Relaxed structures from a DFT study of an ordered alloy with Y on 1 of 16 Mo sites in Mo (Im-3m); neutral Mo15Y cell of symmetry Pm-3m, in tension along [100]

They can include metastable forms, forms that only their symmetry keeps from distorting, and reference structures, such as a clean host or a free molecule. Many lattices were held, and may come from another functional.

The crystal with its guest (Mo15Y), relaxed in r2SCAN with the lattice free:
{"group": "Pm-3m", "cell": {"a": 6.365}, "sites": [["Mo", "1b", 0.5, 0.5, 0.5], ["Mo", "3c", 0, 0.5, 0.5], ["Mo", "3d", 0, 0, 0.5], ["Mo", "8g", 0.2553, 0.2553, 0.2553], ["Y", "1a", 0, 0, 0]]}

The crystal with its guest (Mo15Y), relaxed in r2SCAN with its tensile strain held at 1% and its other strains free:
{"group": "P4/mmm", "cell": {"a": 6.349, "c": 6.428}, "sites": [["Mo", "1b", 0, 0, 0.5], ["Mo", "1c", 0.5, 0.5, 0], ["Mo", "1d", 0.5, 0.5, 0.5], ["Mo", "2e", 0, 0.5, 0.5], ["Mo", "2f", 0, 0.5, 0], ["Mo", "8r", 0.2552, 0.2552, 0.2556], ["Y", "1a", 0, 0, 0]]}

The crystal with its guest (Mo15Y), relaxed in r2SCAN with its tensile strain held at 2.5% and its other strains free:
{"group": "P4/mmm", "cell": {"a": 6.326, "c": 6.524}, "sites": [["Mo", "1b", 0, 0, 0.5], ["Mo", "1c", 0.5, 0.5, 0], ["Mo", "1d", 0.5, 0.5, 0.5], ["Mo", "2e", 0, 0.5, 0.5], ["Mo", "2f", 0, 0.5, 0], ["Mo", "8r", 0.2551, 0.2551, 0.2562], ["Y", "1a", 0, 0, 0]]}

The crystal with its guest (Mo15Y), relaxed in r2SCAN with its tensile strain held at 5% and its other strains free:
{"group": "P4/mmm", "cell": {"a": 6.288, "c": 6.683}, "sites": [["Mo", "1b", 0, 0, 0.5], ["Mo", "1c", 0.5, 0.5, 0], ["Mo", "1d", 0.5, 0.5, 0.5], ["Mo", "2e", 0, 0.5, 0.5], ["Mo", "2f", 0, 0.5, 0], ["Mo", "8r", 0.255, 0.255, 0.2575], ["Y", "1a", 0, 0, 0]]}

The crystal with its guest (Mo15Y), relaxed in r2SCAN with its tensile strain held at 7.5% and its other strains free:
{"group": "P4/mmm", "cell": {"a": 6.249, "c": 6.842}, "sites": [["Mo", "1b", 0, 0, 0.5], ["Mo", "1c", 0.5, 0.5, 0], ["Mo", "1d", 0.5, 0.5, 0.5], ["Mo", "2e", 0, 0.5, 0.5], ["Mo", "2f", 0, 0.5, 0], ["Mo", "8r", 0.2549, 0.2549, 0.2591], ["Y", "1a", 0, 0, 0]]}

The crystal with its guest (Mo15Y), relaxed in r2SCAN with its tensile strain held at 10% and its other strains free:
{"group": "P4/mmm", "cell": {"a": 6.208, "c": 7.001}, "sites": [["Mo", "1b", 0, 0, 0.5], ["Mo", "1c", 0.5, 0.5, 0], ["Mo", "1d", 0.5, 0.5, 0.5], ["Mo", "2e", 0, 0.5, 0.5], ["Mo", "2f", 0, 0.5, 0], ["Mo", "8r", 0.2547, 0.2547, 0.261], ["Y", "1a", 0, 0, 0]]}

The crystal with its guest (Mo15Y), relaxed in r2SCAN with its tensile strain held at 15% and its other strains free:
{"group": "P4/mmm", "cell": {"a": 6.105, "c": 7.319}, "sites": [["Mo", "1b", 0, 0, 0.5], ["Mo", "1c", 0.5, 0.5, 0], ["Mo", "1d", 0.5, 0.5, 0.5], ["Mo", "2e", 0, 0.5, 0.5], ["Mo", "2f", 0, 0.5, 0], ["Mo", "8r", 0.2542, 0.2542, 0.2688], ["Y", "1a", 0, 0, 0]]}

The crystal with its guest (Mo15Y), relaxed in r2SCAN with its tensile strain held at 17.5% and its other strains free:
{"group": "P4/mmm", "cell": {"a": 6.051, "c": 7.478}, "sites": [["Mo", "1b", 0, 0, 0.5], ["Mo", "1c", 0.5, 0.5, 0], ["Mo", "1d", 0.5, 0.5, 0.5], ["Mo", "2e", 0, 0.5, 0.5], ["Mo", "2f", 0, 0.5, 0], ["Mo", "8r", 0.2543, 0.2543, 0.2724], ["Y", "1a", 0, 0, 0]]}

The crystal with its guest (Mo15Y), relaxed in r2SCAN with its tensile strain held at 12.5% and its other strains free:
{"group": "P4/mmm", "cell": {"a": 6.158, "c": 7.16}, "sites": [["Mo", "1b", 0, 0, 0.5], ["Mo", "1c", 0.5, 0.5, 0], ["Mo", "1d", 0.5, 0.5, 0.5], ["Mo", "2e", 0, 0.5, 0.5], ["Mo", "2f", 0, 0.5, 0], ["Mo", "8r", 0.2543, 0.2543, 0.2651], ["Y", "1a", 0, 0, 0]]}

The crystal with its guest (Mo15Y), relaxed in PBEsol with the lattice free:
{"group": "Pm-3m", "cell": {"a": 6.317}, "sites": [["Mo", "1b", 0.5, 0.5, 0.5], ["Mo", "3c", 0, 0.5, 0.5], ["Mo", "3d", 0, 0, 0.5], ["Mo", "8g", 0.2548, 0.2548, 0.2548], ["Y", "1a", 0, 0, 0]]}

The crystal with its guest (Mo15Y), relaxed in PBEsol with its tensile strain held at 1% and its other strains free:
{"group": "P4/mmm", "cell": {"a": 6.301, "c": 6.38}, "sites": [["Mo", "1b", 0, 0, 0.5], ["Mo", "1c", 0.5, 0.5, 0], ["Mo", "1d", 0.5, 0.5, 0.5], ["Mo", "2e", 0, 0.5, 0.5], ["Mo", "2f", 0, 0.5, 0], ["Mo", "8r", 0.2547, 0.2547, 0.2551], ["Y", "1a", 0, 0, 0]]}

The crystal with its guest (Mo15Y), relaxed in PBEsol with its tensile strain held at 2.5% and its other strains free:
{"group": "P4/mmm", "cell": {"a": 6.277, "c": 6.475}, "sites": [["Mo", "1b", 0, 0, 0.5], ["Mo", "1c", 0.5, 0.5, 0], ["Mo", "1d", 0.5, 0.5, 0.5], ["Mo", "2e", 0, 0.5, 0.5], ["Mo", "2f", 0, 0.5, 0], ["Mo", "8r", 0.2547, 0.2547, 0.2556], ["Y", "1a", 0, 0, 0]]}

The crystal with its guest (Mo15Y), relaxed in PBEsol with its tensile strain held at 5% and its other strains free:
{"group": "P4/mmm", "cell": {"a": 6.24, "c": 6.633}, "sites": [["Mo", "1b", 0, 0, 0.5], ["Mo", "1c", 0.5, 0.5, 0], ["Mo", "1d", 0.5, 0.5, 0.5], ["Mo", "2e", 0, 0.5, 0.5], ["Mo", "2f", 0, 0.5, 0], ["Mo", "8r", 0.2546, 0.2546, 0.2568], ["Y", "1a", 0, 0, 0]]}

The crystal with its guest (Mo15Y), relaxed in PBEsol with its tensile strain held at 7.5% and its other strains free:
{"group": "P4/mmm", "cell": {"a": 6.2, "c": 6.791}, "sites": [["Mo", "1b", 0, 0, 0.5], ["Mo", "1c", 0.5, 0.5, 0], ["Mo", "1d", 0.5, 0.5, 0.5], ["Mo", "2e", 0, 0.5, 0.5], ["Mo", "2f", 0, 0.5, 0], ["Mo", "8r", 0.2544, 0.2544, 0.2585], ["Y", "1a", 0, 0, 0]]}

The crystal with its guest (Mo15Y), relaxed in PBEsol with its tensile strain held at 10% and its other strains free:
{"group": "P4/mmm", "cell": {"a": 6.158, "c": 6.949}, "sites": [["Mo", "1b", 0, 0, 0.5], ["Mo", "1c", 0.5, 0.5, 0], ["Mo", "1d", 0.5, 0.5, 0.5], ["Mo", "2e", 0, 0.5, 0.5], ["Mo", "2f", 0, 0.5, 0], ["Mo", "8r", 0.2543, 0.2543, 0.2607], ["Y", "1a", 0, 0, 0]]}

The crystal with its guest (Mo15Y), relaxed in PBEsol with its tensile strain held at 15% and its other strains free:
{"group": "P4/mmm", "cell": {"a": 6.052, "c": 7.265}, "sites": [["Mo", "1b", 0, 0, 0.5], ["Mo", "1c", 0.5, 0.5, 0], ["Mo", "1d", 0.5, 0.5, 0.5], ["Mo", "2e", 0, 0.5, 0.5], ["Mo", "2f", 0, 0.5, 0], ["Mo", "8r", 0.254, 0.254, 0.2691], ["Y", "1a", 0, 0, 0]]}

The crystal with its guest (Mo15Y), relaxed in PBEsol with its tensile strain held at 12.5% and its other strains free:
{"group": "P4/mmm", "cell": {"a": 6.106, "c": 7.107}, "sites": [["Mo", "1b", 0, 0, 0.5], ["Mo", "1c", 0.5, 0.5, 0], ["Mo", "1d", 0.5, 0.5, 0.5], ["Mo", "2e", 0, 0.5, 0.5], ["Mo", "2f", 0, 0.5, 0], ["Mo", "8r", 0.2539, 0.2539, 0.2654], ["Y", "1a", 0, 0, 0]]}

The crystal with its guest (Mo15Y), relaxed in RPBE with the lattice free:
{"group": "Pm-3m", "cell": {"a": 6.415}, "sites": [["Mo", "1b", 0.5, 0.5, 0.5], ["Mo", "3c", 0, 0.5, 0.5], ["Mo", "3d", 0, 0, 0.5], ["Mo", "8g", 0.2553, 0.2553, 0.2553], ["Y", "1a", 0, 0, 0]]}

The crystal with its guest (Mo15Y), relaxed in RPBE with its tensile strain held at 1% and its other strains free:
{"group": "P4/mmm", "cell": {"a": 6.399, "c": 6.48}, "sites": [["Mo", "1b", 0, 0, 0.5], ["Mo", "1c", 0.5, 0.5, 0], ["Mo", "1d", 0.5, 0.5, 0.5], ["Mo", "2e", 0, 0.5, 0.5], ["Mo", "2f", 0, 0.5, 0], ["Mo", "8r", 0.2553, 0.2553, 0.2557], ["Y", "1a", 0, 0, 0]]}

The crystal with its guest (Mo15Y), relaxed in RPBE with its tensile strain held at 2.5% and its other strains free:
{"group": "P4/mmm", "cell": {"a": 6.376, "c": 6.576}, "sites": [["Mo", "1b", 0, 0, 0.5], ["Mo", "1c", 0.5, 0.5, 0], ["Mo", "1d", 0.5, 0.5, 0.5], ["Mo", "2e", 0, 0.5, 0.5], ["Mo", "2f", 0, 0.5, 0], ["Mo", "8r", 0.2552, 0.2552, 0.2563], ["Y", "1a", 0, 0, 0]]}

The crystal with its guest (Mo15Y), relaxed in RPBE with its tensile strain held at 5% and its other strains free:
{"group": "P4/mmm", "cell": {"a": 6.337, "c": 6.736}, "sites": [["Mo", "1b", 0, 0, 0.5], ["Mo", "1c", 0.5, 0.5, 0], ["Mo", "1d", 0.5, 0.5, 0.5], ["Mo", "2e", 0, 0.5, 0.5], ["Mo", "2f", 0, 0.5, 0], ["Mo", "8r", 0.255, 0.255, 0.2577], ["Y", "1a", 0, 0, 0]]}

The crystal with its guest (Mo15Y), relaxed in RPBE with its tensile strain held at 7.5% and its other strains free:
{"group": "P4/mmm", "cell": {"a": 6.298, "c": 6.897}, "sites": [["Mo", "1b", 0, 0, 0.5], ["Mo", "1c", 0.5, 0.5, 0], ["Mo", "1d", 0.5, 0.5, 0.5], ["Mo", "2e", 0, 0.5, 0.5], ["Mo", "2f", 0, 0.5, 0], ["Mo", "8r", 0.2549, 0.2549, 0.2593], ["Y", "1a", 0, 0, 0]]}

The crystal with its guest (Mo15Y), relaxed in RPBE with its tensile strain held at 10% and its other strains free:
{"group": "P4/mmm", "cell": {"a": 6.254, "c": 7.057}, "sites": [["Mo", "1b", 0, 0, 0.5], ["Mo", "1c", 0.5, 0.5, 0], ["Mo", "1d", 0.5, 0.5, 0.5], ["Mo", "2e", 0, 0.5, 0.5], ["Mo", "2f", 0, 0.5, 0], ["Mo", "8r", 0.2546, 0.2546, 0.2617], ["Y", "1a", 0, 0, 0]]}

The crystal with its guest (Mo15Y), relaxed in RPBE with its tensile strain held at 15% and its other strains free:
{"group": "P4/mmm", "cell": {"a": 6.151, "c": 7.378}, "sites": [["Mo", "1b", 0, 0, 0.5], ["Mo", "1c", 0.5, 0.5, 0], ["Mo", "1d", 0.5, 0.5, 0.5], ["Mo", "2e", 0, 0.5, 0.5], ["Mo", "2f", 0, 0.5, 0], ["Mo", "8r", 0.2542, 0.2542, 0.2697], ["Y", "1a", 0, 0, 0]]}

The crystal with its guest (Mo15Y), relaxed in RPBE with its tensile strain held at 17.5% and its other strains free:
{"group": "P4/mmm", "cell": {"a": 6.094, "c": 7.538}, "sites": [["Mo", "1b", 0, 0, 0.5], ["Mo", "1c", 0.5, 0.5, 0], ["Mo", "1d", 0.5, 0.5, 0.5], ["Mo", "2e", 0, 0.5, 0.5], ["Mo", "2f", 0, 0.5, 0], ["Mo", "8r", 0.2544, 0.2544, 0.2732], ["Y", "1a", 0, 0, 0]]}

The crystal with its guest (Mo15Y), relaxed in RPBE with its tensile strain held at 12.5% and its other strains free:
{"group": "P4/mmm", "cell": {"a": 6.202, "c": 7.217}, "sites": [["Mo", "1b", 0, 0, 0.5], ["Mo", "1c", 0.5, 0.5, 0], ["Mo", "1d", 0.5, 0.5, 0.5], ["Mo", "2e", 0, 0.5, 0.5], ["Mo", "2f", 0, 0.5, 0], ["Mo", "8r", 0.2543, 0.2543, 0.2661], ["Y", "1a", 0, 0, 0]]}
